Relaxed structures from a DFT study of these cases:
- a Ga dangling bond (backed by three N) with added Cl near the interface of SiO2 on GaN(1-100)
- a Ga dangling bond (backed by three N) near the interface of SiO2 on GaN(1-100)

They can include metastable forms and reference structures, such as a clean host or a free molecule. Learned potentials proposed many of the starting structures, and made any amorphous part.

A periodic cell (ClGa80H3N80O70Si35), relaxed in r2SCAN:
269
Lattice="12.7344 0 0 0 10.3688 0 -0.7418 0.9081 25.2844" pbc="T T T"
N 10.897 4.714 0.408
Ga 10.909 2.743 0.59
N 4.577 4.852 0.634
Ga 10.935 7.948 0.647
Ga 1.394 8.059 0.622
N 1.468 10.048 0.604
Ga 1.407 2.81 0.685
N 7.716 4.622 0.693
N 1.399 4.762 0.667
Ga 7.741 8.029 0.687
N 10.853 9.903 0.651
Ga 4.597 2.896 0.804
Ga 4.552 8.073 0.802
N 4.626 10.027 0.825
Ga 7.735 2.711 0.943
N 7.701 9.999 0.898
Ga 12.523 0.252 1.496
Ga 9.341 5.375 1.538
Ga 12.483 5.437 1.466
N 12.514 2.202 1.572
Ga 2.97 5.494 1.595
N 9.344 7.323 1.62
N 12.547 7.388 1.591
Ga 9.348 0.224 1.722
Ga 2.99 0.296 1.692
N 2.985 2.247 1.683
N 9.409 2.168 1.723
Ga 6.175 5.439 1.651
N 2.924 7.435 1.677
N 6.163 7.383 1.681
Ga 6.152 0.279 1.834
N 6.116 2.217 1.833
N 12.504 4.798 3.344
Ga 12.51 2.837 3.412
N 2.97 4.823 3.434
N 9.347 4.787 3.412
Ga 12.529 8.02 3.423
N 12.527 9.985 3.372
Ga 9.372 2.835 3.518
Ga 2.966 2.868 3.502
N 6.152 4.814 3.491
Ga 2.941 8.039 3.503
Ga 6.158 8.012 3.519
Ga 9.349 7.982 3.459
N 9.347 9.94 3.523
N 2.966 9.995 3.499
Ga 6.149 2.865 3.606
N 6.146 9.96 3.607
Ga 1.349 5.442 4.336
Ga 10.945 5.432 4.34
Ga 10.96 0.236 4.373
Ga 1.351 0.263 4.367
N 1.355 2.219 4.377
N 7.775 2.199 4.445
N 10.962 2.193 4.407
Ga 7.768 5.434 4.384
Ga 4.546 5.455 4.398
N 1.354 7.393 4.41
N 4.539 7.4 4.422
N 7.762 7.378 4.415
N 10.955 7.381 4.383
Ga 7.767 0.24 4.45
Ga 4.539 0.261 4.456
N 4.536 2.215 4.457
Ga 1.358 2.85 6.215
Ga 10.937 2.843 6.232
N 1.359 4.805 6.188
N 4.553 4.808 6.236
N 7.758 4.796 6.224
N 10.935 4.798 6.192
Ga 1.365 8.031 6.246
Ga 10.952 8.021 6.225
N 1.362 9.987 6.208
N 10.942 9.975 6.212
Ga 7.763 2.843 6.269
Ga 4.548 2.855 6.273
Ga 4.541 8.03 6.263
Ga 7.754 8.022 6.252
N 4.539 9.98 6.273
N 7.749 9.973 6.273
N 2.944 2.209 7.147
Ga 2.945 5.446 7.134
Ga 6.162 5.439 7.143
Ga 9.353 5.433 7.143
Ga 12.513 5.44 7.142
N 9.363 7.384 7.144
Ga 9.356 10.618 7.148
Ga 12.517 10.62 7.142
N 6.157 2.206 7.164
N 9.354 2.204 7.178
N 12.515 2.206 7.154
N -0.204 7.391 7.198
N 2.946 7.398 7.198
N 6.143 7.389 7.16
Ga 2.941 10.623 7.157
Ga 6.143 10.619 7.162
Ga 9.338 2.846 9.017
Ga -0.233 2.853 8.98
Ga 2.95 2.852 8.969
Ga 6.159 2.85 8.992
N -0.226 4.808 8.987
N 2.947 4.808 8.968
N 6.166 4.802 8.981
N 9.348 4.794 8.983
Ga 6.136 8.024 8.999
Ga 9.367 8.028 8.972
N -0.228 9.976 8.968
N 2.94 9.985 8.989
N 6.13 9.976 8.989
N 9.339 9.982 8.975
Ga -0.189 8.028 9.051
Ga 2.942 8.037 9.054
N 7.763 7.366 9.836
N 1.36 2.195 9.868
N 4.554 2.194 9.87
N 7.735 2.218 9.946
N 10.928 2.215 9.941
Ga 7.766 5.413 9.926
Ga 10.918 5.426 9.942
Ga 1.362 5.47 9.906
Ga 4.558 5.453 9.863
N 10.945 7.38 9.942
Ga 1.344 10.597 9.904
Ga 4.537 10.605 9.903
Ga 7.732 10.634 9.871
Ga 10.927 10.625 9.896
N 4.539 7.405 9.97
N 1.39 7.413 10.081
Ga 1.359 2.894 11.647
Ga 7.779 8.04 11.618
Ga 4.552 2.86 11.668
N 4.564 4.809 11.662
N 1.357 4.852 11.723
N 1.333 9.951 11.721
N 4.497 9.971 11.747
N 7.714 9.984 11.667
N 10.926 9.976 11.699
Ga 7.711 2.832 11.812
Ga 10.934 2.857 11.783
N 7.786 4.772 11.778
N 10.896 4.805 11.789
Ga 4.562 8.023 11.84
Ga 10.947 8.031 11.763
Ga 1.405 8.033 12.029
N 2.939 2.26 12.55
N 6.256 7.329 12.55
N -0.165 2.178 12.642
Ga 6.148 5.374 12.642
Ga 2.992 5.456 12.624
N 9.314 7.414 12.632
Ga 9.319 10.577 12.609
Ga 2.907 10.675 12.599
N 6.083 2.125 12.715
N 9.332 2.146 12.652
Ga -0.233 5.407 12.73
Ga 6.133 10.535 12.668
Ga -0.237 10.569 12.715
Ga 9.332 5.432 12.809
N -0.258 7.351 12.907
N 3.103 7.391 13.103
H 9.353 2.437 13.632
O 3.007 4.533 14.146
Si 2.915 2.951 14.188
O -0.281 4.416 14.249
O 6.068 4.382 14.164
Si 6.36 7.911 14.211
O 6.072 9.484 14.161
O 12.155 9.637 14.245
O 9.124 9.736 14.19
Si 0.013 2.845 14.263
Si 5.779 2.825 14.326
Si 9.189 8.141 14.25
Si 12.058 8.071 14.515
O 9.407 4.977 14.581
Cl 2.221 10.199 14.583
O 4.282 2.385 14.829
O 1.5 2.545 14.84
O 5.222 6.92 14.813
Si 3.689 7.456 14.918
O 7.801 7.544 14.869
O 10.542 7.639 14.956
O 11.676 1.958 15.082
O 6.685 2.106 15.422
O 0.148 7.451 15.75
O 4.047 8.785 15.821
O 2.838 6.492 15.888
Si 9.329 4.692 16.165
O 7.88 4.098 16.549
Si 11.374 2.307 16.626
O 10.367 3.538 16.62
Si 7.273 2.645 16.825
O 8.272 1.435 17.134
O 9.584 5.875 17.24
O 0.031 2.757 17.299
O 10.8 1.033 17.439
Si 0.09 7.616 17.376
Si 4.013 9.09 17.405
Si 2.772 6.411 17.522
O 0.435 9.181 17.603
O 2.879 10.223 17.674
O 1.22 6.595 17.94
O 6.286 2.849 18.069
O 3.64 7.659 18.084
Si 9.375 1.065 18.214
O 3.395 5.065 18.159
O 11.457 7.32 18.164
O 5.367 9.572 18.155
Si 1.501 9.988 18.497
Si 10.106 6.546 18.609
Si 0.442 2.514 18.84
O 9.039 10.027 18.859
O 0.89 0.987 19.047
O 8.928 7.513 19.145
O 1.624 3.499 19.195
O 9.405 2.242 19.329
O 4.136 2.763 19.367
Si 3.112 4.003 19.36
Si 5.725 2.537 19.54
O 1.857 9.036 19.727
Si 5.67 9.835 19.745
O 11.95 2.905 19.791
O 10.442 5.605 19.915
Si 8.581 8.889 19.893
O 6.045 1.021 19.964
O 6.984 8.985 20.191
Si 10.58 2.387 20.441
O 4.341 9.528 20.639
O 6.359 3.473 20.708
O 3.209 4.638 20.832
O 3.259 7.203 20.918
Si 2.922 8.762 20.887
O 10.864 0.901 20.977
O 8.17 5.352 21.146
O 5.497 5.891 21.234
Si 9.77 5.092 21.311
O 9.468 9.047 21.253
O 10.078 3.506 21.485
Si 6.691 4.825 21.527
Si 3.897 5.89 21.539
O 12.083 8.985 21.79
Si 10.733 9.898 21.819
O 2.079 9.134 22.2
O 10.356 5.779 22.695
Si 0.593 9.288 22.817
O 3.495 5.794 23.117
O 0.324 10.879 23.123
O 6.696 4.69 23.152
O 10.548 10.42 23.333
O 2.637 0.913 23.844
O 8.223 11.059 23.82
O 8.273 6.61 23.935
O 5.436 11.093 23.884
Si 9.88 6.476 24.091
O 5.635 6.834 24.135
Si 6.901 5.861 24.244
O 0.54 8.428 24.18
Si 9.756 1.045 24.289
Si 1.102 1.304 24.264
O 10.106 2.61 24.362
O 0.789 2.867 24.365
Si 4.044 6.635 24.372
O 10.44 7.937 24.365
Si 6.871 1.188 24.54
Si 4.039 1.321 24.5
O 4.088 2.917 24.545
O 3.478 8.115 24.52
H 7.051 8.743 24.463
O 6.968 2.761 24.66
H 0.69 6.012 24.986

A periodic cell (ClGa80H3N80O70Si35, charge +2), relaxed in r2SCAN:
269
Lattice="12.7344 0 0 0 10.3688 0 -0.7418 0.9081 25.2844" pbc="T T T"
N 10.9 4.709 0.41
Ga 10.913 2.737 0.582
N 4.585 4.853 0.631
Ga 10.951 7.946 0.644
Ga 1.399 8.054 0.611
N 1.471 10.042 0.604
Ga 1.41 2.807 0.677
N 7.721 4.62 0.697
N 1.404 4.758 0.664
Ga 7.74 8.033 0.742
N 10.86 9.896 0.652
Ga 4.596 2.896 0.794
Ga 4.545 8.076 0.805
N 4.627 10.024 0.832
Ga 7.738 2.71 0.935
N 7.703 9.988 0.91
Ga 12.53 0.249 1.49
Ga 9.349 5.361 1.532
Ga 12.488 5.431 1.459
N 12.517 2.198 1.571
Ga 6.177 5.429 1.65
Ga 2.973 5.49 1.589
N 9.352 7.315 1.622
N 12.555 7.383 1.594
Ga 9.361 0.224 1.718
Ga 2.989 0.295 1.69
N 2.988 2.245 1.681
N 9.411 2.163 1.723
N 2.925 7.431 1.681
N 6.164 7.378 1.688
Ga 6.148 0.281 1.836
N 6.12 2.216 1.831
N 12.506 4.798 3.345
Ga 12.512 2.837 3.406
N 2.971 4.823 3.433
N 9.349 4.786 3.415
Ga 12.533 8.02 3.42
N 12.529 9.984 3.375
Ga 9.37 2.835 3.516
Ga 2.965 2.869 3.497
N 6.152 4.812 3.496
Ga 2.938 8.039 3.502
Ga 6.152 8.015 3.531
Ga 9.35 7.986 3.468
N 9.349 9.939 3.527
N 2.966 9.995 3.502
Ga 6.148 2.866 3.606
N 6.148 9.96 3.614
Ga 1.351 5.441 4.332
Ga 10.948 5.428 4.337
Ga 7.769 0.243 4.45
Ga 10.966 0.239 4.371
Ga 1.352 0.265 4.366
N 1.356 2.219 4.378
N 7.775 2.199 4.446
N 10.962 2.192 4.407
Ga 7.77 5.432 4.384
Ga 4.544 5.454 4.397
N 1.353 7.393 4.414
N 4.538 7.4 4.425
N 7.762 7.377 4.414
N 10.956 7.379 4.383
Ga 4.536 0.264 4.456
N 4.537 2.215 4.457
Ga 10.933 2.847 6.231
Ga 1.356 2.854 6.213
N 1.357 4.807 6.189
N 4.551 4.81 6.238
N 7.755 4.798 6.227
N 10.931 4.8 6.194
Ga 1.363 8.034 6.246
Ga 10.948 8.023 6.227
N 1.361 9.989 6.213
N 10.941 9.976 6.218
Ga 7.757 2.847 6.269
Ga 4.545 2.859 6.272
Ga 4.537 8.032 6.267
Ga 7.749 8.023 6.256
N 4.538 9.981 6.276
N 7.748 9.973 6.276
Ga 12.519 0.256 7.143
N 2.942 2.211 7.147
Ga 2.942 5.448 7.133
Ga 6.159 5.44 7.145
Ga 9.351 5.434 7.145
Ga 12.512 5.442 7.14
N 9.359 7.385 7.145
Ga 9.354 10.622 7.148
Ga 2.939 0.259 7.158
N 6.154 2.208 7.164
N 9.35 2.206 7.177
N 12.512 2.207 7.153
N -0.208 7.394 7.197
N 2.942 7.4 7.2
N 6.14 7.391 7.162
Ga 6.141 10.623 7.163
Ga 9.329 2.85 9.018
Ga -0.24 2.858 8.979
Ga 2.948 2.856 8.969
Ga 6.154 2.854 8.994
N -0.232 4.811 8.985
N 2.943 4.811 8.969
N 6.161 4.804 8.984
N 9.342 4.796 8.986
Ga 6.133 8.025 9.003
Ga 9.359 8.028 8.976
N -0.23 9.979 8.979
N 2.938 9.986 8.994
N 6.127 9.976 8.99
N 9.333 9.983 8.978
Ga -0.196 8.029 9.052
Ga 2.941 8.039 9.056
N 7.757 7.367 9.845
N 1.355 2.197 9.865
N 4.549 2.195 9.872
N 7.729 2.221 9.949
N 10.921 2.216 9.937
Ga 7.76 5.415 9.933
Ga 10.914 5.428 9.944
Ga 1.358 5.473 9.905
Ga 4.553 5.454 9.867
N 10.939 7.382 9.941
Ga 1.347 10.605 9.905
Ga 4.537 10.609 9.905
Ga 7.725 10.638 9.875
Ga 10.92 10.63 9.895
N 4.536 7.406 9.975
N 1.385 7.419 10.08
Ga 1.348 2.898 11.644
Ga 7.771 8.037 11.632
Ga 4.55 2.862 11.672
N 4.557 4.809 11.666
N 1.349 4.853 11.719
N 1.331 9.952 11.74
N 7.702 9.983 11.67
N 10.911 9.97 11.7
Ga 7.702 2.838 11.819
Ga 10.919 2.867 11.78
N 7.779 4.777 11.787
N 10.891 4.812 11.79
Ga 4.564 8.018 11.846
Ga 10.937 8.021 11.765
N 4.496 9.969 11.754
Ga 1.398 8.022 12.028
N 2.93 2.251 12.544
N -0.181 2.179 12.628
N 9.324 2.151 12.65
Ga 2.983 5.444 12.627
N 6.247 7.33 12.576
N 9.309 7.419 12.64
Ga 9.305 10.587 12.609
Ga 2.917 10.681 12.589
N 6.075 2.132 12.724
Ga -0.237 5.404 12.738
Ga 6.143 5.374 12.653
Ga 6.132 10.547 12.682
Ga -0.263 10.584 12.685
Ga 9.328 5.436 12.821
N -0.26 7.353 12.907
N 3.101 7.382 13.104
H 9.349 2.437 13.633
O 2.958 4.517 14.149
Si 2.896 2.936 14.188
O -0.258 4.404 14.249
O 6.02 4.391 14.175
Si 6.364 7.93 14.234
O 6.068 9.501 14.174
O 12.246 9.65 14.242
O 9.137 9.752 14.191
Si -0.004 2.828 14.261
Si 5.76 2.827 14.342
Si 9.194 8.157 14.259
Si 12.083 8.075 14.52
O 9.442 4.991 14.583
Cl 2.23 10.14 14.608
O 4.259 2.364 14.822
O 1.484 2.473 14.813
O 5.222 6.964 14.868
Si 3.668 7.44 14.906
O 7.809 7.564 14.88
O 10.561 7.68 14.952
O 11.649 1.952 15.071
O 6.659 2.113 15.439
O 0.167 7.458 15.752
O 3.971 8.83 15.775
O 2.831 6.481 15.879
Si 9.348 4.694 16.17
O 7.894 4.097 16.514
Si 11.376 2.299 16.63
O 10.392 3.548 16.629
Si 7.281 2.655 16.831
O 8.279 1.44 17.119
O 9.588 5.882 17.237
O 0.054 2.721 17.277
O 10.799 1.027 17.438
Si 0.093 7.623 17.386
Si 3.995 9.119 17.396
Si 2.777 6.409 17.519
O 0.422 9.193 17.598
O 2.854 10.238 17.654
O 1.232 6.611 17.944
O 3.663 7.667 18.036
O 6.318 2.882 18.087
O 5.356 9.601 18.121
Si 9.371 1.058 18.209
O 3.404 5.073 18.161
O 11.46 7.316 18.163
Si 1.485 9.995 18.5
Si 10.109 6.543 18.614
Si 0.448 2.514 18.831
O 9.033 10.014 18.837
O 0.889 0.988 19.073
O 1.629 3.502 19.179
O 8.929 7.503 19.15
O 9.399 2.228 19.333
O 4.146 2.765 19.353
Si 3.118 4.001 19.357
Si 5.734 2.543 19.544
O 1.865 9.018 19.703
Si 5.67 9.842 19.721
O 11.94 2.915 19.757
O 6.053 1.022 19.949
O 10.447 5.599 19.915
Si 8.575 8.886 19.881
O 6.975 8.979 20.164
Si 10.586 2.384 20.429
O 4.339 9.532 20.611
O 6.354 3.463 20.735
O 3.22 4.633 20.831
O 3.271 7.2 20.904
Si 2.928 8.758 20.87
O 10.888 0.902 20.973
O 8.177 5.341 21.157
O 5.511 5.894 21.239
O 9.46 9.059 21.243
Si 9.777 5.08 21.307
O 10.091 3.498 21.485
Si 6.696 4.821 21.534
Si 3.909 5.889 21.527
O 12.081 8.974 21.786
Si 10.735 9.897 21.803
O 2.08 9.131 22.184
O 10.353 5.769 22.7
Si 0.596 9.279 22.803
O 3.519 5.802 23.113
O 0.324 10.867 23.124
O 6.7 4.701 23.168
O 10.548 10.408 23.326
O 2.64 0.902 23.849
O 8.222 11.025 23.833
O 5.44 11.069 23.895
O 8.279 6.642 23.957
Si 9.888 6.474 24.086
Si 6.909 5.875 24.246
O 5.652 6.868 24.155
O 0.553 8.418 24.173
Si 9.76 1.031 24.281
Si 1.103 1.297 24.256
O 10.097 2.597 24.364
O 0.793 2.859 24.365
Si 4.055 6.644 24.366
O 10.464 7.928 24.374
Si 6.872 1.175 24.539
Si 4.042 1.311 24.498
O 4.105 2.905 24.547
O 3.481 8.12 24.525
H 7.09 8.724 24.499
O 6.979 2.747 24.66
H 0.694 6.006 24.981

A periodic cell (ClGa80H3N80O70Si35, charge +3, net moment 1 μB), relaxed in r2SCAN:
269
Lattice="12.7344 0 0 0 10.3688 0 -0.7418 0.9081 25.2844" pbc="T T T"
N 10.89 4.711 0.405
Ga 10.906 2.735 0.566
N 4.589 4.862 0.617
Ga 10.963 7.953 0.636
Ga 1.394 8.055 0.6
N 10.854 9.896 0.643
N 1.464 10.043 0.596
Ga 1.402 2.809 0.662
N 7.718 4.626 0.69
N 1.399 4.761 0.655
Ga 4.591 2.9 0.772
Ga 7.732 8.048 0.846
Ga 4.526 8.087 0.802
N 4.617 10.029 0.823
Ga 7.731 2.712 0.908
N 7.69 9.981 0.891
Ga 12.527 0.251 1.485
Ga 9.349 5.346 1.533
Ga 12.486 5.43 1.456
N 12.508 2.2 1.559
Ga 2.969 5.49 1.579
N 9.352 7.31 1.613
N 12.553 7.383 1.591
Ga 9.363 0.229 1.71
Ga 2.977 0.301 1.683
N 9.398 2.165 1.709
N 2.984 2.251 1.668
Ga 6.17 5.419 1.651
N 2.918 7.431 1.677
N 6.15 7.377 1.687
Ga 6.128 0.29 1.831
N 6.117 2.221 1.815
N 12.503 4.795 3.34
Ga 12.506 2.833 3.396
N 2.969 4.823 3.426
N 9.345 4.785 3.411
Ga 12.533 8.02 3.416
N 12.524 9.983 3.37
Ga 9.364 2.829 3.506
Ga 2.962 2.868 3.486
N 6.149 4.812 3.493
Ga 2.93 8.039 3.498
Ga 6.14 8.018 3.544
Ga 9.35 7.991 3.484
N 9.342 9.939 3.515
N 2.962 9.996 3.495
Ga 6.144 2.862 3.594
N 6.142 9.962 3.604
Ga 1.347 5.437 4.331
Ga 10.946 5.422 4.338
Ga 7.762 0.244 4.45
Ga 10.962 0.236 4.372
Ga 1.346 0.262 4.367
N 1.353 2.217 4.371
N 7.77 2.198 4.441
N 10.957 2.191 4.4
Ga 4.538 5.449 4.397
Ga 7.766 5.428 4.386
N 1.35 7.39 4.414
N 4.53 7.398 4.426
N 7.757 7.376 4.412
N 10.954 7.375 4.379
Ga 4.528 0.263 4.457
N 4.533 2.215 4.451
Ga 1.354 2.847 6.209
Ga 10.93 2.839 6.226
N 1.357 4.802 6.186
N 4.55 4.807 6.237
N 7.754 4.795 6.226
N 10.93 4.796 6.192
Ga 1.361 8.029 6.247
Ga 10.946 8.019 6.229
N 1.36 9.985 6.212
N 10.939 9.972 6.215
Ga 7.755 2.841 6.266
Ga 4.542 2.853 6.269
Ga 4.533 8.029 6.27
Ga 7.747 8.02 6.259
N 4.535 9.979 6.275
N 7.745 9.97 6.271
N 2.941 2.207 7.148
Ga 2.94 5.442 7.138
Ga 12.508 5.435 7.144
N 9.357 7.381 7.149
N 6.153 2.205 7.165
N 9.349 2.202 7.177
N 12.511 2.202 7.151
Ga 6.156 5.435 7.151
Ga 9.348 5.428 7.152
N -0.209 7.388 7.199
N 2.942 7.396 7.205
N 6.139 7.387 7.166
Ga 2.935 10.622 7.167
Ga 6.138 10.617 7.168
Ga 9.35 10.616 7.154
Ga 12.514 10.617 7.152
Ga -0.24 2.848 8.979
Ga 2.948 2.848 8.972
Ga 6.155 2.848 8.996
Ga 9.328 2.843 9.019
N -0.232 4.804 8.985
N 2.943 4.806 8.971
N 6.162 4.8 8.988
N 9.342 4.792 8.989
Ga 6.134 8.021 9.009
Ga 9.358 8.023 8.984
N -0.225 9.974 8.984
N 2.94 9.981 9.002
N 6.128 9.972 8.993
N 9.333 9.978 8.98
Ga -0.198 8.024 9.056
Ga 2.942 8.034 9.062
N 1.356 2.188 9.868
N 4.551 2.19 9.877
N 10.921 2.211 9.938
Ga 4.551 5.448 9.873
Ga 7.759 5.41 9.942
Ga 1.354 5.465 9.907
N 7.755 7.364 9.857
N 10.94 7.376 9.947
Ga 1.347 10.595 9.923
Ga 4.54 10.603 9.912
Ga 7.725 10.631 9.884
Ga 10.918 10.621 9.903
N 7.73 2.216 9.955
Ga 10.913 5.422 9.952
N 4.538 7.401 9.984
N 1.386 7.413 10.085
Ga 1.346 2.889 11.646
Ga 7.769 8.033 11.648
Ga 4.556 2.857 11.678
N 1.345 4.845 11.718
N 4.557 4.806 11.672
N 7.703 9.98 11.678
N 10.916 9.963 11.706
Ga 7.705 2.836 11.826
Ga 10.918 2.863 11.781
N 7.78 4.776 11.795
N 10.893 4.807 11.795
Ga 10.937 8.015 11.775
N 1.347 9.947 11.769
N 4.508 9.963 11.765
Ga 4.572 8.014 11.854
Ga 1.387 8.014 12.025
N 2.933 2.242 12.546
N -0.184 2.171 12.625
Ga 2.975 5.426 12.623
N 6.243 7.328 12.605
Ga 9.306 10.585 12.612
Ga 2.93 10.676 12.582
N 6.078 2.138 12.737
N 9.326 2.149 12.652
Ga -0.239 5.396 12.749
Ga 6.144 5.372 12.659
N 9.31 7.418 12.652
Ga -0.27 10.576 12.693
Ga 6.141 10.551 12.696
Ga 9.332 5.437 12.829
N -0.257 7.346 12.912
N 3.102 7.371 13.11
H 9.356 2.432 13.636
Si 2.891 2.926 14.189
O 5.994 4.406 14.187
O 2.922 4.506 14.151
O 6.064 9.512 14.194
O 9.142 9.76 14.197
Si -0.008 2.811 14.259
O -0.232 4.39 14.257
Si 6.372 7.943 14.259
Si 9.204 8.165 14.27
O -0.4 9.647 14.258
Si 5.756 2.838 14.355
Si 12.105 8.082 14.529
O 9.466 4.999 14.588
Cl 2.337 10.176 14.715
O 1.483 2.416 14.798
O 4.255 2.369 14.829
O 5.222 7.013 14.937
Si 3.649 7.403 14.877
O 7.818 7.574 14.896
O 10.579 7.704 14.957
O 11.64 1.944 15.069
O 6.649 2.129 15.457
O 3.881 8.866 15.721
O 0.177 7.442 15.76
O 2.824 6.464 15.87
Si 9.366 4.699 16.174
O 7.906 4.109 16.503
Si 11.38 2.294 16.631
O 10.406 3.552 16.636
Si 7.289 2.673 16.841
O 8.28 1.453 17.12
O 9.603 5.886 17.24
O 0.068 2.704 17.268
O 10.8 1.027 17.441
Si 0.097 7.623 17.39
Si 3.978 9.144 17.391
Si 2.784 6.405 17.512
O 0.413 9.2 17.588
O 2.836 10.251 17.645
O 1.25 6.629 17.954
O 3.693 7.671 17.98
O 6.342 2.92 18.107
O 5.349 9.628 18.085
Si 9.369 1.06 18.208
O 3.416 5.08 18.164
O 11.472 7.315 18.177
Si 1.467 9.998 18.501
Si 10.118 6.543 18.621
Si 0.452 2.517 18.828
O 9.028 10.012 18.824
O 0.887 0.99 19.089
O 1.637 3.503 19.17
O 8.934 7.499 19.152
O 9.397 2.225 19.338
O 4.156 2.77 19.352
Si 3.124 4.003 19.357
Si 5.744 2.554 19.552
O 11.939 2.925 19.743
O 1.868 9.005 19.682
Si 5.671 9.852 19.696
O 6.065 1.026 19.931
O 10.453 5.599 19.923
Si 8.571 8.886 19.868
O 6.966 8.975 20.135
Si 10.592 2.384 20.424
O 4.334 9.544 20.577
O 6.349 3.454 20.766
O 3.226 4.64 20.83
O 3.284 7.208 20.892
Si 2.928 8.763 20.855
O 10.903 0.902 20.962
O 8.181 5.333 21.162
O 5.525 5.903 21.22
O 9.448 9.069 21.236
Si 9.781 5.073 21.308
O 10.102 3.494 21.488
Si 6.699 4.826 21.536
Si 3.925 5.897 21.512
O 12.075 8.967 21.779
Si 10.733 9.897 21.788
O 2.077 9.136 22.166
O 10.336 5.765 22.71
Si 0.592 9.276 22.79
O 3.565 5.818 23.107
O 0.314 10.862 23.116
O 6.692 4.74 23.178
O 10.54 10.409 23.312
O 2.629 0.902 23.839
O 8.207 10.985 23.835
O 5.428 11.051 23.886
O 8.272 6.704 23.967
Si 9.886 6.487 24.086
Si 1.092 1.297 24.245
Si 6.91 5.912 24.248
O 5.673 6.942 24.176
O 0.558 8.416 24.163
Si 9.749 1.023 24.27
O 10.061 2.593 24.351
O 0.781 2.859 24.353
Si 4.067 6.672 24.36
O 10.475 7.935 24.37
Si 6.858 1.171 24.515
Si 4.03 1.309 24.484
O 4.11 2.902 24.53
O 3.475 8.14 24.517
H 7.199 8.701 24.527
O 6.978 2.739 24.634
H 0.687 6.013 24.974
